Computed values

VO (P-62m) | BLYP | magnetic moment 0.46 μB per atom
FeCu4S4 (I-42m), +3% uniaxial strain along [001] | HSE06 | magnetic moment 0.44 μB per atom
Al₂Co₂Ti (I4/mmm) | r2SCAN | magnetic moment 0.83 μB per atom
Ir₂Ni (P-3m1), fixed RuIr₂ cell | optB88-vdW | magnetic moment 0.14 μB per atom
InMn₂Hf₃ (Cmmm), fixed Hf₃Ti₂In cell | PBEsol | magnetic moment 0.89 μB per atom
AlNi₂Fe₂ (R-3m) | PBEsol+SOC | magnetic moment 1.15 μB per atom
ordered TiCd₀.₇₅Hg₀.₂₅ (I4/mmm) | HSE06 | magnetic moment 0.70 μB per atom
Rb2FeRuO6 (R3m) | LDA | magnetic moment 0.12 μB per atom
MnPtCoNi5 (P4/mmm) | HSE06 | magnetic moment 1.33 μB per atom
NiSr₂BaO₄ (C2/c), pressurized to 2.5 GPa | PBEsol | magnetic moment 0.25 μB per atom
ZnCu₂Mg₃O₆ (Pm) | r²SCAN+rVV10 | magnetic moment 0.04 μB per atom
MnSr₂I₆ (P-31m) | HSE06 | magnetic moment 0.56 μB per atom
NiFe₅ (P4/mmm), +3% strain applied along the [001] axis | SCAN+rVV10 (remark: not the ground state) | magnetic moment 2.41 μB per atom
PtPd₅V₂ (I4/mmm) | rev-vdW-DF2 | magnetic moment 0.30 μB per atom
SnNiO₃ (R-3) | r²SCAN+rVV10 | magnetic moment 0.40 μB per atom
Cu₂ScGdO₂Te₂ (P4mm) | PBEsol | magnetic moment 0.88 μB per atom
CuAlF5 (Immm) | vdW-DF2 | magnetic moment 0.14 μB per atom
NiFe₂Mn₂ (I4mm), +0.5% strain applied along the [001] axis | r2SCAN | magnetic moment 2.81 μB per atom
VH₄O₂BrCl (Cm) | PBEsol+SOC (remark: not the ground state) | magnetic moment 0.33 μB per atom
Cr₂La₂O₃S₂ (I4/mmm) | PBEsol (remark: not the ground state) | magnetic moment 0.40 μB per atom
CuTi₃ (Fm-3m) | LAK (remark: doubtful: the cells may be in different spin or electronic states, so their differences needn't come from the stated change) | magnetic moment 1.26 μB per atom
L21 Fe₂MnSi, +0.75% strain applied along the [001] axis | r²SCAN+SOC | magnetic moment 0.75 μB per atom; vs experimental value: unstrained Fe2MnSi (L21, Fm-3m): saturation moment per atom = 0.44 μB (spontaneous magnetisation at 4.2 or 5 K)
RuSrBa₂O₆ (I4/m) | PBEsol+SOC (remark: not the ground state) | magnetic moment 0.20 μB per atom
CoC₂N₂S₂ (C2/m), pressurized to 2 GPa | LDA | magnetic moment 0.12 μB per atom